Computed values

Q: What does HSE06 give for In3GaP2Sb2 [Cm, No. 8]?
A: The formation energy per atom is -0.24 eV/atom.

Task: estimate the MACE-MPA-0 (machine-learned potential) result for intermetallic Hf5Ni [P4/mmm, No. 123].
Answer: stiffness matrix element C44 49.38 GPa, Poisson's ratio (Voigt–Reuss–Hill average) 0.345, isotropic aggregate V_P 3.495 km/s, aggregate shear-wave velocity V_S 1.700 km/s and elastic Debye temperature θ_D 208.9 K

Task: estimate the PBEsol result for intermetallic CaAuAgIn [F-43m, No. 216].
Answer: bulk modulus B_0 72 GPa

Q: What does r²SCAN give for magnesium hafnium nitride (MgHfN2) [R-3m, No. 166] (remark: without LO-TO splitting)?
A: The top zone-centre optical mode is 661 1/cm.

Q: What does PBEsol give for CdIn2SiO6 [R3, No. 146] (+2.25% equibiaxial strain in (0001)) (remark: without LO-TO splitting)?
A: The top zone-centre optical mode is 650 1/cm.

Q: What does PBEsol+SOC give for silver cobalt phosphide (AgCoP) [P4/nmm, No. 129]?
A: The calculated energy band gap is 0.00 eV.

Q: What does PBEsol give for platinum palladium telluride (PtPdTe4) [P-3m1, No. 164]?
A: The calculated energy band gap is 0.00 eV.

Task: estimate the r²SCAN result for Lu2O2Te [P-3m1, No. 164] (+0.5% equibiaxial strain in (10-10)).
Answer: lowest zone-center optical phonon frequency (negative if imaginary) 97.91 1/cm

Task: estimate the PBEsol result for strontium calcium sulfide (Sr2CaS3) [P-3m1, No. 164].
Answer: calculated energy band gap 2.21 eV

Task: estimate the r²SCAN result for half-Heusler TiPdGe.
Answer: unit-cell parameter a 5.917 Å, crystallographic density D_x 7.275 g cm⁻³, mean nearest-neighbour (NN) spacing 2.562 Å and average bond length from Pd to its 8 closest atoms 2.562 Å

Q: What does r²SCAN give for indium gallium nitride (In2GaN3) [P-3m1, No. 164] (-1.5% [0001] uniaxial strain)?
A: The average Poisson strain is 0.312 %.

Q: What does DD-r²SCANH give for Zn2Hg2SeS3 [P1, No. 1]?
A: The calculated direct gap E_g,dir is 1.834 eV.

Q: What does PET-OMAD-S (machine-learned potential) give for CSi3 [P-3m1]?
A: The cell volume per atom is 14.5 Å³ per atom.

Task: estimate the SevenNet-0 (machine-learned potential) result for Cd2MgSe2Te [Immm, No. 71] (in the Pb2MgSe2Te lattice) (remark: without LO-TO splitting).
Answer: top zone-centre optical mode 112 1/cm

Task: estimate the PBEsol+DMFT result for ZrTi2CuCd2 [I4/mmm].
Answer: largest local d moment surviving at long times in the paramagnet 0.802 μ_B, largest unscreened (instantaneous) d-shell local moment 1.867 μ_B and mass enhancement factor 1.525

Task: estimate the r²SCAN result for Cu2Se [P43212].
Answer: calculated direct gap E_g,dir 0.943 eV
In experiments on Cu2Se (fluorite, Fm-3m), the band gap is 1.2 eV (300 K, direct, uncertain).

Q: What does LAK give for BiAlO2S [P4mm]?
A: The formation energy per atom is -1.83 eV/atom.

Task: estimate the HSE06 result for magnesium manganese tin germanide (Mg4Mn4Sn3Ge) [I4mm, No. 107].
Answer: calculated energy band gap 0.00 eV

Task: estimate the MACE-MPA-0 (machine-learned potential) result for FePt4Ni4 [I4/mmm].
Answer: stiffness matrix element C44 123.7 GPa, Poisson's ratio (Voigt–Reuss–Hill average) 0.325, isotropic aggregate V_P 4.821 km/s, aggregate shear-wave velocity V_S 2.453 km/s and elastic Debye temperature θ_D 345.3 K

Task: estimate the r²SCAN result for magnesium zinc oxide (Mg2ZnO3) [P4/nmm, No. 129].
Answer: direction-averaged lattice contribution to the thermal conductivity at 300 K 15.47 W/(m·K), lattice thermal conductivity κ_⊥ (normal to c) at 300 K 17.74 W/(m·K), c-axis component of the lattice thermal conductivity tensor at 300 K 10.94 W/(m·K) and orientation-averaged phonon thermal conductivity at 300 K for isotopically pure material 15.91 W/(m·K)

Task: estimate the LDA result for rubidium gold chloride (Rb2AuCl) [R-3m, No. 166].
Answer: cell volume per atom 35.1 Å³ per atom

Task: estimate the HSE06 result for intermetallic Hf5InPt4 [C2/m, No. 12].
Answer: DOS near E_F (about ±0.4 eV) 0.500 states/eV per atom and mixing energy relative to Hf3Pt2 and In3Pt2 in the P-3m1 structure -93.29 meV per atom

Q: What does r²SCAN give for HfSi5C6 [R3, No. 146]?
A: The static dielectric constant κ is 13.1.

Task: estimate the sX-LDA result for Hg2Zn4S3Se3 [P3m1].
Answer: calculated energy band gap 1.30 eV